First-principles data

With PBEsol+DMFT, we obtain for Co2 Ni1 Pd1 Pt2 (P4mm) (+0.75% biaxial strain in the (001) plane) a theoretical E_g of 0.00 eV.
With MACE-MPA-0 (machine-learned potential), we obtain for Al1 Pt2 (Pmma) an average volume per atom of 14.9 Å³ per atom.